compound, space group, case, functional, surface energy [J/m2]
monoclinic RuPS(100) slab, No. 14, film 10.7 angstroms in thickness, SevenNet-l3i5 (machine-learned potential), 0.8